{"formula": "bare Cu(111) slab", "case": "reaction MeSO3H → CH3O3S* + H* (by C-H scission; MeSO3H = methanesulfonic acid), 0.88 nm² of surface per supercell", "xc": "optB88-vdW//r2SCAN+rVV10", "remark": "not checked against measurements", "reaction energy (from the separated reactants to the adsorbed products, with the surface annealed) [eV]": 0.05}
{"formula": "amorphous Si3N4 with 4.3 NH2 and 4.3 NH per nm², carrying the product of Mo(C6H6)2 → Mo(C6H6)* + C6H6", "case": "reaction Mo(C6H6)* + H2 → MoH(C6H6)* + H* (with that H on an atom that held the fragment, with further changes of bonds), 1.16 nm² of surface per supercell", "xc": "optB88-vdW//r2SCAN+rVV10", "remark": "not checked against measurements; a lower path may exist; its edge-sharing tetrahedra may be unusually reactive; one patch of a glass that a learned potential made; the precursor's own reaction is doubtful; the slab has a lower form", "transition-state energy (relative to the separated reactants) [eV]": 1.26}
{"formula": "Σ25 (534)[11-2] symmetric tilt grain boundary in CsCl-type RhAl", "xc": "DFT-r2SCAN", "radius of the largest interstitial hole, to the nearest nucleus [Å]": 2.09}
{"formula": "hydroxylated (101) face of α-cristobalite (SiO2) bearing 4.9 Q³ silanols per nm²", "case": "etch step (*O)2SiF2 + H2S(g) → (*O)SiF2(SH) + *OH (H2S breaking the Si-O back bond; once the site has reacted with 1 HF), simulation box with 1.63 nm² in-plane area", "xc": "r2SCAN+rVV10", "remark": "this method missed its lab check on barriers; a higher saddle may lie on the way", "activation barrier (from the adsorbed state) [eV]": 1.75, "transition-state energy (relative to the separated reactants) [eV]": 1.26, "reverse barrier [eV]": 0.85}
{"formula": "NH2NH adsorbed on Mo(110) precovered with 2.7 CH2CHCH2 per nm²", "case": "1.12 nm² cell", "xc": "RPBE//rev-vdW-DF2", "remark": "the same calculation in rev-vdW-DF2 missed its lab check on clean surfaces", "formation energy (against NH3(g) and H2(g)) [eV]": 1.13, "change in adsorption energy from the clean surface (positive if weaker) [eV]": 0.57}
{"formula": "In2O3 in the amorphous phase", "case": "O atom (neighbours In at 2.08 Å (which has 5 O), In at 2.14 Å (5 O), In at 2.23 Å (5 O), In at 2.26 Å (6 O)), melt-quench model no. 3, without defects, 1 eV smearing, energy calibration from the experimental ZnO peak position", "xc": "LAK with a full core hole on r2SCAN geometries", "remark": "not checked against measurements; a learned potential made the glass", "peak cross-section of the O K-edge absorption (1st of 3 peaks) [Mb]": 1.05, "peak cross-section of the O K-edge absorption (2nd of 3 peaks) [Mb]": 0.76, "peak cross-section of the O K-edge absorption (3rd of 3 peaks) [Mb]": 0.34}
{"formula": "monoclinic gallia", "case": "oxygen divacancy (VO–VO), 3-fold Ga-coordinated O site (mean distance 1.91 Å) and 3-fold Ga-coordinated O site (mean distance 1.87 Å), total magnetic moment 1 μB for q = +1 and 0 μB for q = 0, metastable configuration for q = 0", "xc": "DFT-r2SCAN", "remark": "one charge is never the lowest (negative U); this method missed its lab check", "transition level above valence band (+1/0) [eV]": 2.36, "transition level below conduction band (+1/0) [eV]": 0.66}
{"formula": "Hf0.5Zr0.5O2:Ce (Pca2₁, Ce on 6.25% of cation sites)", "case": "ε_biax = -2%, (001) film, one Hf15Zr15Ce2O64 SQS, monodomain, axes: 1 long, 3 along P (P = 0 in fluorite)", "xc": "DFT-r2SCAN", "remark": "not checked against measurements", "piezoelectric constant d33,f of a clamped film (along its normal) [pm/V]": -1.90}
{"formula": "an O vacancy near the interface of amorphous HfO2 on amorphous InGaZn4O7", "case": "1.8 Å into the amorphous HfO2 from interface 1, total charge 0, reaction: the O vacancy + H2 → 2 H on its cations", "xc": "r2SCAN + transition-state theory with a kT/h prefactor", "remark": "one path at one site in one model; may include a change elsewhere in the stack; not checked against measurements", "log10 of the zero-point-corrected reverse rate per second (at 125 °C)": -5.0, "log10 of the zero-point-corrected reverse rate per second (at 400 °C)": 2.6}
{"formula": "gas-phase reaction TiCp2Cl2 + NH3 → TiCpCl2(NH2) + CpH", "xc": "transition-state theory on PBE0-D3(BJ)", "remark": "not checked against measurements; the barrier from the reactants' complex may be much higher", "log10 of the rate per molecule in s⁻¹ under 100 Pa of the co-reactant (200 °C)": -8.4, "log10 of the rate per molecule in s⁻¹ under 100 Pa of the co-reactant (300 °C)": -6.4, "log10 of the rate per molecule in s⁻¹ under 100 Pa of the co-reactant (400 °C)": -5.0}
{"formula": "gas-phase dissociation Ir(C5Me5)(CO)2 → Ir(CO)2 + C5Me5", "xc": "ωB97M-V//ωB97X-D3(BJ)", "remark": "not checked against measurements", "bond dissociation energy at 0 K [eV]": 4.07}
{"formula": "(111) facet of Al3Sc, Al/Sc-terminated, with adsorbed NH", "case": "slab area 1.16 × 10⁻¹⁴ cm² per cell", "xc": "rev-vdW-DF2", "remark": "not checked against measurements; lies above a mixture of thinner and denser layers in rev-vdW-DF2", "mean formation energy per adsorbate (8.6 per nm², against NH3(g) and H2(g)) [eV]": -1.17, "mean formation energy per adsorbate (12.1 per nm², against NH3(g) and H2(g)) [eV]": -1.06}
{"formula": "CH3F* → CH3* + F* on the Al-terminated Al3Ta(110) surface", "xc": "rev-vdW-DF2", "remark": "not checked against measurements", "reaction energy (each species adsorbed separately) [eV]": -2.19}
{"formula": "gas-phase reaction [InHCl2]2 → 2 InHCl2", "xc": "PBE0-D3(BJ)", "remark": "not checked against measurements", "dissociation enthalpy at 298 K [kJ/mol]": 124.3, "reaction entropy at 298 K and 1 bar [J/(mol K)]": 170}
{"formula": "reaction Rh(cod)(Cp)* → Rh(cyclo[CCHCHCHCH])(cod)* + H* on Rh(111) precovered with 3.8 NH per nm²", "case": "1.57 nm² cell, cod: 1,5-cyclooctadiene", "xc": "RPBE//rev-vdW-DF2", "remark": "the reactant is unbound in this method, so this means little", "activation barrier from the adsorbed reactant [eV]": 0.80}
{"formula": "the reaction Ta(NH2)* → Ta* + NH2* on N-terminated ε-TaN(10-11)", "xc": "r2SCAN+rVV10//rev-vdW-DF2", "remark": "this method puts whole depositions too far uphill", "reaction energy (each species adsorbed separately) [eV]": 0.25}